monoclinic HfO2 in P21/c, S on O's site, on the O site with 3 Hf neighbours at a mean 2.08 Å, net spin 1 μB at charge +3 and 0 μB at charge +2
functional: HISS
remark: it has rearranged away from the named sites; one charge is never the lowest (negative U); this method missed its lab check
transition level above valence band (+3/+2): 1.31 eV
transition level below conduction band (+3/+2): 5.27 eV

hydroxylated α-cristobalite SiO2(101) (4.9 single silanols/nm²), reaction O-H* + MoO2Cl2 → O-MoO2Cl* + HCl at a full inhibitor layer of (dimethylamino)trimethylsilane (bound by SiMe3(NMe2) + H* → SiC3H9* + C2H7N; 2.5 per nm²), less one molecule per cell,, 1.63 nm² surface unit cell, gas-phase pressure of 10 Pa
functional: transition-state theory on r2SCAN+rVV10
remark: not checked against measurements; with estimated vibrations
Arrhenius activation energy of the reaction from the adsorbed state (400 °C): 0.84 eV
log10 of the prefactor of the reaction from the adsorbed state in s⁻¹ (400 °C): 13.2
log10 of the rate constant of the reaction from the adsorbed state in s⁻¹ (400 °C): 6.9
log10 of the reverse rate constant in s⁻¹ (400 °C): 10.4
log10 of the reaction probability per collision (400 °C): -5.5